Calculated properties

[r2SCAN+rVV10] ScCrN2 [R-3m]: net moment = 0.0 μB/atom
[r²SCAN] LiMn8Ge3 [I-4m2]: net moment = 0.4 μB/atom
[r²SCAN] Lu3Ni3Bi4 [I-43d]: net moment = 0.0 μB/atom
[r2SCAN+rVV10] CuCd2InSe4 [I-42m]: net moment = 0.0 μB/atom
[PBE] Y3Ga5 [Cmcm]: net moment = 0.0 μB/atom
[r²SCAN] HgTaS2 [P-6m2]: net moment = 0.0 μB/atom
[r²SCAN] rock salt YSb [Fm-3m]: net moment = 0.0 μB/atom
[r2SCAN+U] Rb9Ni8O17 [Cm] (remark: the magnetic order is undecided): net moment = 0.2 μB/atom
[r²SCAN] Li3Cu4NiO8 [C2/m]: net moment = 0.1 μB/atom
[r2SCAN+rVV10] Cs3PdAuO4 [P1]: net moment = 0.0 μB/atom
[r²SCAN] Ti3Ru4Rh2Sb3 [P-3m1]: net moment = 0.4 μB/atom
[PBE] Mn2VTe3 [R3m]: net moment = 0.5 μB/atom
[r2SCAN+rVV10] La2PBr2 [P-3m1]: net moment = 0.0 μB/atom
[r2SCAN+D4] LuF3 [R-3]: net moment = 0.0 μB/atom
[r²SCAN] W2Re3Co3B4 [Pm]: net moment = 0.0 μB/atom
[r2SCAN+U] SrFeF4 [I4/mcm]: net moment = 0.0 μB/atom